DFT results

Within DFT (r2SCAN), interstitial O in amorphous In-Ga oxide (In:Ga = 1:1) (charge 0, as a peroxide ion, with O bonded to Ga at 1.89 Å, In at 2.21 Å, and O bonded to In at 2.15 Å, Ga at 2.27 Å, In at 2.37 Å) (remark: a learned potential made the glass) is found to have a O-O bond length of 1.502 Å, a highest harmonic wavenumber of the defect's atoms, with the host held of 834 cm-1 and a mean Bader charge of that O of -0.71 e.
Within r2SCAN molecular dynamics, the recoil ejection of Br from the surface of initially clean asymmetric-dimer Si(100)-p(2×2) with HBr added to a coverage of 0.8 × 10¹⁴ cm⁻² (kick along the outward normal to the Br atom, which has 1 Br-Si bond to the surface and is outermost, 1.18 nm² cell at 0 K, one trajectory after a recoil of 4.988 eV) is found to have a greatest force pulling the Br back of 2.24 eV/Å, a rise of the Br at the greatest force of 0.75 Å, an angle of its flight from the normal (as the Br comes clear) of 19 degrees, a kinetic energy of its lateral motion (as the Br comes clear) of 0.08 eV, a kinetic energy of the slab (as the Br comes clear) of 0.23 eV and a largest displacement in the slab (as the Br comes clear) of 0.49 Å.
Within optB88-vdW//rev-vdW-DF2, C2H2_ads → CHC_ads + H_ads on silicon-terminated Mo5Si3(110) (remark: the same calculation in rev-vdW-DF2 missed its lab check) is found to have an activation barrier from the adsorbed reactant of 1.71 eV and an energy of the transition state relative to the gas-phase reactant of -0.94 eV.
Within rev-vdW-DF2, Al(acac) adsorbed on Ru(0001) (acac: acetylacetonate) is found to have a net Bader charge on the adsorbate of 0.05 e, a work function change on adsorption (one adsorbate per 1.02 nm²) of -1.04 eV and a highest harmonic wavenumber of the adsorbate of 3032 cm-1.
Within rev-vdW-DF2, the transition state for diffusion of O into the Rh(111) surface (the most weakly bound atom of an adsorbed layer of 10.6 O atoms/nm² (6 per cell), with the others left on the surface, between its most stable site on the surface and that up to 2.15 Å deep) (remark: the saddle leads to a state with a displaced host atom) is found to have a height of O above the clean surface's top atoms of 0.46 Å, a distance from O to the nearest Rh of 1.93 Å, a distance from O to the nearest other O of the layer of 2.59 Å and a Bader charge of O of -0.77 e.
the S-adatom defect on free-standing monolayer GeS in the puckered phase was studied in hybrid DFT (HSE06) (remark: an unsure charge correction; a charge is only barely stable; such values missed their lab check), where its transition level above valence band (+2/+1) equals -0.19 eV, its transition level below conduction band (+2/+1) equals 2.65 eV and its transition level relative to the vacuum level (+2/+1) equals -5.78 eV.
A Cu_Ga center in β-Ga2O3 (octahedral Ga site, neutral, 2 unpaired electrons, 1e20 defects/cm³) was studied in r2SCAN + T-matrix and Boltzmann transport (remark: this method missed its lab check; leaves out scattering by the defect's spin or reorientation), where its mean phonon-defect scattering rate from the force-constant change alone (1.5 THz) equals 0.28 ns⁻¹, its mean phonon-defect scattering rate from the force-constant change alone (2 THz) equals 0.80 ns⁻¹, its mean phonon-defect scattering rate from the force-constant change alone (3 THz) equals 2.9 ns⁻¹, its mean phonon-defect scattering rate from the force-constant change alone (4 THz) equals 16 ns⁻¹ and its mean phonon-defect scattering rate from the force-constant change alone (6 THz) equals 23 ns⁻¹.
Within hybrid DFT (HSE06), Ga on N's site in wurtzite GaN in P63mc (charge 0, spin 1, about C3v symmetry, nucleus: Ga with 4 N at 1.95 to 1.96 Å, 3.73 Å from the atom with the most spin, mean of 3 alike) (remark: the isotropic part lacks core polarization) is found to have an isotropic ⁶⁹Ga hyperfine coupling a of -10.2 MHz and an axial ⁶⁹Ga hyperfine coupling b (A∥ = a + 2b) of 0.24 MHz.
Within harmonic transition-state theory on optB88-vdW//rev-vdW-DF2, the reaction Al(CH3)(Cp)* → Al(CH3)* + (Cp)* on Al-terminated θ-CuAl2(001) (remark: the same calculation in rev-vdW-DF2 missed its lab check on barriers; a bond is so stretched that an adsorbate may be little more than its pieces) is found to have a log10 of the forward rate constant in s⁻¹ (200 °C) of 12.3, a log10 of the forward rate constant in s⁻¹ (300 °C) of 12.3 and a log10 of the forward rate constant in s⁻¹ (400 °C) of 12.3.
Within r2SCAN-D4//ωB97X-D3(BJ), the gas-phase dissociative ionization e⁻ + SiF2(NHtBu) → SiF2 + NHtBu⁺ (rearranged) + 2 e⁻ (remark: not checked against measurements) is found to have a thermochemical threshold energy at 0 K of 7.52 eV.
Within transition-state theory on r2SCAN+rVV10, the reaction C5H14NSi* + NH3 → SiMe3(NMe2) + NH2* at a full inhibitor layer of (dimethylamino)trimethylsilane (bound by SiMe3(NMe2) → SiC5H14N* + ½ H2; 2.0 per nm²) on clean W(110) (1.48 nm² cell, gas at 10 Pa) (remark: this method missed its lab check on layers' densities and losses; includes a rearrangement of the surface) is found to have a Arrhenius activation energy of the reaction from the adsorbed state (250 °C) of 0.98 eV, a log10 of the prefactor of the reaction from the adsorbed state in s⁻¹ (250 °C) of 12.1 and a log10 of the rate constant of the reaction from the adsorbed state in s⁻¹ (250 °C) of 2.7.
Within rev-vdW-DF2, the band of the Si-O stretch of O bonded to Hf and Si (mixed with the symmetric Hf-O stretch of O bonded to Hf and Si; motion of the slab's own bonds; the higher in wavenumber of 2 such; one mode per cell) at the reacting site before the step O-H* + (O)2HfCl2* → (O)3HfCl* + HCl (earlier: HfCl4 binds at O-H and loses Cl as HCl, then the grafted group loses Cl as HCl to another O-H) on amorphous SiO2 with 4.1 OH per nm² (1.5 nm² cell) (remark: not checked against measurements; one small patch, and a learned potential made the glass) is found to have an infrared intensity (per cell, field normal to the surface) of 390 km/mol.
an O vacancy near the interface in HfO2/SiO2/Si(001) (1.6 Å into the amorphous HfO2 from interface 2, the first interface of SiO2 with HfO2, at a site bonded to 3 Hf, Fermi level at the VBM of Si, against O2 molecules) was studied in DFT (r2SCAN) (remark: one site in one model; the defect moves or rebonds away from this site; not checked against measurements), where its formation energy (charge 0) equals 5.71 eV.
an isolated pair of neutral Cs and Bi atoms (lowest electronic state found, relative to the separate atoms) was studied in scalar-relativistic CCSD(T) (remark: not checked against measurements; lacks spin-orbit coupling, which matters here), where its interaction energy (2 Å apart) equals 10.96 eV, its interaction energy (2.2 Å apart) equals 5.311 eV, its interaction energy (2.4 Å apart) equals 2.501 eV, its interaction energy (2.6 Å apart) equals 1.148 eV, its interaction energy (2.8 Å apart) equals 0.291 eV and its interaction energy (3 Å apart) equals -0.304 eV.
A Ga atom (bonded to 4 O and 1 H; to 4 O without the defect; 2.11 Å from the defect) at interstitial H (charge -1; as H on metal; nearest metals In at 2.0 Å, Ga at 2.1 Å, In at 2.2 Å, Ga at 2.6 Å and Ga at 3.0 Å) in amorphous 2:2:1 indium-gallium-zinc oxide was studied in HSE06 on r2SCAN geometries (remark: such values missed their lab check; a learned potential made the glass; usually not the lowest form at this charge), where its quadrupole coupling C_Q of ⁷¹Ga equals -16.3 MHz.
Within B2GP-PLYP-D3(BJ)//ωB97X-D3(BJ), gas-phase LaCl2⁺ production via e⁻ + La(SiH3)Cl2 → LaCl2⁺ + SiH3 + 2e⁻ (remark: not checked against measurements) is found to have a thermochemical threshold energy at 0 K of 8.27 eV.
anatase TiO2:Sr,F (1 Sr replacing Ti, 2 F replacing O, 8-formula-unit cell) (lowest arrangement found, stress-free, space group P-42m, the ideal anatase cell's axes a ≤ b) was studied in DFT-PBEsol (remark: the same calculation in PBEsol on the r2SCAN+rVV10 structure missed its lab check), where its optical permittivity along a equals 5.54, its optical permittivity along b equals 5.54 and its optical permittivity along c equals 5.27.
Within DD-PBE0, nitrogen substituting for oxygen in amorphous gallium zinc oxide with Ga:Zn = 2:1 (at an O site originally bonded to Ga at 1.89 Å, Ga at 1.93 Å, Ga at 1.96 Å) (remark: a learned potential made the glass; not checked against measurements, and a related check on crystals missed; a single hole may be bound too weakly; one site in one model; includes a lasting rearrangement of the glass) is found to have a transition level below conduction band (+1/0) of 1.91 eV, a transition level below conduction band (0/-1) of 2.23 eV, a transition level above valence band (+1/0) of 2.18 eV and a transition level above valence band (0/-1) of 1.85 eV.
Na and B co-doped wurtzite ZnO (4.17% and 4.17% of cation sites, respectively) (stress-free, one quasi-random Zn44Na2B2O48 cell, single domain) was studied in hybrid DFT (HSE06) (remark: not checked against measurements), where its piezoelectric constant e33 equals 1.09 C/m², its piezoelectric constant e31 equals -0.52 C/m², its piezoelectric constant e15 equals -0.42 C/m² and its piezoelectric constant e31,f of a clamped film equals -1.02 C/m².
Within DFT (r2SCAN), Se_As at the (111) intrinsic stacking fault in cubic AlAs in F-43m (charge +1) is found to have a Bader charge of Se (on the site nearest the fault plane) of -1.59 e, a distance from Se to its nearest atom (on the site nearest the fault plane) of 2.557 Å, a Bader charge of Se (far from the fault) of -1.59 e and a distance from Se to its nearest atom (far from the fault) of 2.556 Å.
An O atom (neighbours Ga at 1.85 Å (which has 4 O), Zn at 1.90 Å (4 O), Zn at 1.94 Å (4 O); 2.35 Å from the defect) at interstitial H (charge 0; as H on metal; nearest metals Zn at 1.8 Å, Zn at 1.8 Å, In at 2.7 Å, Ga at 2.9 Å and In at 3.1 Å) in low-density amorphous structure of InGaZnO4 at 4.75 grams per cubic centimetre was studied in HSE06 on r2SCAN geometries (remark: a learned potential made the glass; the structure isn't a minimum in HSE06; this form is never the stable one in HSE06), where its net s spin on the atom (in its PAW sphere) equals 0.006 electrons and its net p spin on the atom (in its PAW sphere) equals 0.105 electrons.
Within binary-encounter-Bethe (BEB) theory on Hartree-Fock orbitals with an ωB97M-V threshold, gaseous SiMe2(NCO) (name: (isocyanato)dimethylsilicon) (remark: not checked against measurements) is found to have an electron-impact ionization rate coefficient (Maxwellian electrons, kT = 2 eV) of 4.6e-16 m³/s, an electron-impact ionization rate coefficient (Maxwellian electrons, kT = 3 eV) of 2.8e-15 m³/s, an electron-impact ionization rate coefficient (Maxwellian electrons, kT = 5 eV) of 1.6e-14 m³/s and an electron-impact ionization rate coefficient (Maxwellian electrons, kT = 10 eV) of 8.4e-14 m³/s.
Within DFT (r2SCAN), an O atom (bonded to 2 In, 1 Ga and 1 Zn; 2.74 Å from the defect) at an O vacancy holding two H (charge 0; as two H on metals; the missing O was bonded to 3 In; nearest metals In at 2.1 Å, In at 2.1 Å, In at 2.1 Å, Ga at 3.2 Å and Zn at 3.7 Å) in amorphous 1:2:1 indium-gallium-zinc oxide (remark: such values missed their lab check; a learned potential made the glass) is found to have a quadrupole coupling C_Q of ¹⁷O of -2.30 MHz and a field-gradient asymmetry η of 0.80.
Within DFT-PBEsol, Li and Ga co-doped wurtzite ZnO (25% and 25% of cation sites, respectively) (stress-free, one quasi-random Zn24Li12Ga12O48 cell, single domain) (remark: the same calculation in r2SCAN+rVV10 missed its lab check) is found to have a piezoelectric constant d33 of 12.3 pm/V, a piezoelectric constant d31 of -5.9 pm/V, a piezoelectric constant d15 of -12.9 pm/V and a piezoelectric constant d33,f of a clamped film (along c) of 7.22 pm/V.
Within PBE0-D3(BJ) on r2SCAN+rVV10 geometries, the reaction Si-O + HF → Si-F + H-O of one molecule with one Si-O bond in non-crystalline SiO2 with 1 mol of OH per 6 mol of Si (simulation cell Si36O75H6) (at one 1.61 Å bond picked for a low transition state, with the attacked Si bonded to 4 O, and the leaving O to 2 Si at an angle of 130° to the bond) (remark: the glass is a bond-switching model; the attacked bond doesn't fully break) is found to have a computed gap of the cell at Γ (at the transition state) of 8.24 eV and a computed gap of the cell at Γ (in the product) of 8.07 eV.
An O atom (of a hydroxyl; neighbours Ga at 1.99 Å (which has 5 O), Ga at 2.00 Å (4 O), In at 2.44 Å (6 O); H at 0.970 Å; 0.97 Å from the defect) at interstitial H (charge +1; as a hydroxyl; nearest metals Ga at 2.5 Å, Ga at 2.6 Å, In at 2.9 Å, In at 3.3 Å and Zn at 3.5 Å) in amorphous 1:3:2 indium-gallium-zinc oxide (1 eV broadening, energy scale calibrated to ZnO's measured peak) was studied in LAK with a full core hole on r2SCAN geometries (remark: not checked against measurements; a learned potential made the glass), where its peak cross-section of the O K-edge absorption (1st of 2 peaks) equals 1.33 Mb and its peak cross-section of the O K-edge absorption (2nd of 2 peaks) equals 0.43 Mb.
Within rev-vdW-DF2, MoO(CH3)_ads on molybdenum (110) is found to have a shortest bond from adsorbate Mo to surface Mo of 2.41 Å, a shortest bond from adsorbate C to surface Mo of 2.48 Å, a shortest bond from adsorbate H to surface Mo of 2.11 Å, a shortest bond from adsorbate O to surface Mo of 2.10 Å, a Mo-C bond length within the adsorbate of 2.16 Å and a longest C-H bond length within the adsorbate of 1.15 Å.
Within transition-state theory on HSE06-D3(BJ)//r2SCAN+rVV10, WCl5 adsorbed on amorphous Al2O3 with 7.2 OH/nm² (1.11 nm² cell, gas at 10 Pa) (remark: not checked against measurements; includes a surface proton's move; one patch of a glass that a learned potential made; the adsorbed molecule has a nearly broken bond; the slab has a lower form) is found to have a log10 of the equilibrium fractional coverage by the intact molecule, ignoring reactions (250 °C) of 0.0.
Within rev-vdW-DF2, Al/Rh-terminated RhAl(110) with one Al atom 2.2 Å below the surface replaced by S is found to have a height of S above the clean surface's top atoms of -1.81 Å, a displacement of S from the lattice site of 0.37 Å, a distance from S to the nearest Rh of 2.25 Å, a Bader charge of S of -0.33 e and a largest displacement of a host atom of 0.17 Å.
The Si_Hf-O_i associate in baddeleyite-type HfO2 (charge -2, on the O site with 3 Hf at 2.04 to 2.14 Å) was studied in DFT (r2SCAN), where its Bader charge of O (one atom 2.8 Å from the defect's centre) equals -1.33 e, its Bader charge of O (one atom 3.2 Å from the defect's centre) equals -1.36 e, its Bader charge of O (one atom 3.3 Å from the defect's centre) equals -1.30 e, its Bader charge of O (one atom 3.8 Å from the defect's centre) equals -1.30 e, its Bader charge of O (one atom 4.0 Å from the defect's centre) equals -1.48 e and its Bader charge of O (one atom 4.1 Å from the defect's centre) equals -1.28 e.
cyclopentadiene dehydrogenation (CpH* → (Cp)* + H*) on Si-terminated CoSi2(111) was studied in RPBE//rev-vdW-DF2, where its energy of the transition state relative to the gas-phase reactant equals 0.86 eV.
gaseous ZrCp2Me (name: bis(cyclopentadienyl)(methyl)zirconium) was studied in ωB97X-D3(BJ), where its zero-point energy equals 5.552 eV.